| Crystal | Symmetry | System | Functional | Remark | Result |
|---|---|---|---|---|---|
| trigonal InGaSe2 | P3m1 | substitutional Fe on the Ga site (site 1 of 2), 1 in 8 | optB88-vdW | doubtful: the moment doesn't fit the electron count, so bands are partly filled on this k-mesh | total spin magnetic moment of the cell 3.443 Bohr magnetons; maximum atom-resolved spin moment 3.167 Bohr magnetons |
| trigonal LiNbO3 | - | - | SevenNet-0 (machine-learned potential) | - | highest Γ-point phonon frequency of the simulation cell 837.4 cm-1 |
| rutile GeO2 | - | (100) slab, 20.1 Å film | MACE-MPA-0 (machine-learned potential) | - | surface energy 0.89 J/m2 |
| Bi2Ti4O11 | C2/m | Si substituting for Bi, 1 in 4 | DFT (r2SCAN) | doubtful: it includes the strain energy of another functional's geometry | energy of substitution -0.81 eV |